Simulation summary

According to r²SCAN+rVV10, CsKMg2F6 in Cmcm, No. 63 has a B_0 of 61 GPa.
At the r²SCAN level, Tb3Al2 in P42/mnm, No. 136 shows a B_0 of 61 GPa.
At the r²SCAN+rVV10 level, Na3Ba4AgTe3SeF4 in Cm, No. 8 shows a B_0 of 40 GPa.
At the r²SCAN level, NaUVO6 in P21/c shows a B_0 of 35 GPa.
According to r²SCAN, Co3NiSi4 in R3, No. 146 has a B_0 of 238 GPa.
According to GGA-PBEsol, CaPbGeO4 in Pnma, No. 62 has a B_0 of 76 GPa.
At the r²SCAN+rVV10 level, antiperovskite La3InO shows a B_0 of 73 GPa.
According to r²SCAN, CaTe2O7 in P3121, No. 152 has a B_0 of 109 GPa.